Within r2SCAN, amorphous Ti42C17N41 with one Ti atom replaced by Al (average over sites) (remark: not checked against measurements; a learned potential made the glass; sites were chosen for an easy hop of the host's atom) is found to have a binding energy to a neighbouring Ti vacancy (positive if they attract) of 0.07 eV, a barrier to hop into a neighbouring Ti vacancy of 0.96 eV and an activation energy of the vacancy hop relative to Ti's own (barrier difference less binding) of -0.72 eV.
Within r2SCAN, amorphous Ti42C17N41 with one Ti atom replaced by P (average over sites) (remark: not checked against measurements; a learned potential made the glass; some hops differ from the host atom's; sites were chosen for an easy hop of the host's atom) is found to have a binding energy to a neighbouring Ti vacancy (positive if they attract) of 0.61 eV and an activation energy of the vacancy hop relative to Ti's own (barrier difference less binding) of 0.00 eV.
Within PBEsol on r2SCAN geometries, amorphous TiSi with one Ti atom replaced by W (average over sites) (remark: not checked against measurements; a learned potential made the glass; some hops differ from the host atom's; sites were chosen for an easy hop of the host's atom) is found to have a binding energy to a neighbouring Ti vacancy (positive if they attract) of -0.02 eV and an activation energy of the vacancy hop relative to Ti's own (barrier difference less binding) of 0.44 eV.
Within RPBE on r2SCAN geometries, amorphous Ru50Ti50 with one Ti atom replaced by Rh (average over sites) (remark: not checked against measurements; a learned potential made the glass; only 1 site gave a value; sites were chosen for an easy hop of the host's atom) is found to have a binding energy to a neighbouring Ti vacancy (positive if they attract) of 0.03 eV and a barrier to hop into a neighbouring Ti vacancy of 0.96 eV.
amorphous Ti42C17N41 with one Ti atom replaced by Ga (average over sites) was studied in PBEsol on r2SCAN geometries (remark: not checked against measurements; a learned potential made the glass; some hops differ from the host atom's; sites were chosen for an easy hop of the host's atom), where its binding energy to a neighbouring Ti vacancy (positive if they attract) equals 0.47 eV.